DFT results

Ag2HPS4 [P1] / PBEsol / volume 19 Å³/atom
Co₄CuAgAl₂ [No. 65], +4.5% isotropic strain within the (001) plane / EAM (force field) (remark: without LO-TO splitting) / top optical phonon 342 cm-1
MgZn₃Se₄ [No. 215] / PBEsol / hole mass (harmonic mean over directions) 0.275 m_e / shear modulus (Hill average) 23.85 GPa / Young's modulus (Hill average) 63.25 GPa / elastic constant C11 80.25 GPa / elastic constant C12 50.68 GPa
GaAl₄N₅ [No. 71] / evGW0@r2SCAN / computed band gap 5.0 eV
MnAg₂AuS₄ [No. 121], -0.5% isotropic strain within the (001) plane / PBEsol / lowest optical phonon at the zone centre (negative if imaginary) -47.43 cm⁻¹
La2Mn2O3Te2 [Immm] / r2SCAN / volume 20 Å³/atom
MgPd₂Ga [No. 194] / PBEsol / lowest optical phonon at the zone centre (negative if imaginary) 61.55 cm⁻¹ / resistivity from phonons at 300 K (in the basal plane) 7.486 μΩ cm / resistivity from phonons at 300 K (along c) 16.34 μΩ cm / electron-phonon coupling constant λ 0.318 / electrons' mean free path at 300 K 12.25 nm
CsRb₃Te₂ [No. 115] / SevenNet-0 (machine-learned potential) / volume 55 Å³/atom
Ag₂CdI₄ [No. 111] / WC / energy of formation -0.5 eV/atom
pyrophyllite dehydroxylate (Al₂Si₄O₁₁), +1.5% [010] uniaxial strain, lateral dimensions fixed / SevenNet-l3i5+D3(BJ) (machine-learned potential) / energy relative to the unstrained cell 1.752 meV/atom / uniaxial stress, positive in tension 2.903 GPa
Ti₃RePd₂ [No. 123] / r2SCAN+rVV10 / energy of formation -0.6 eV/atom
BaGa₂O₄ [No. 40] / HSE06 / energy of formation -2.3 eV/atom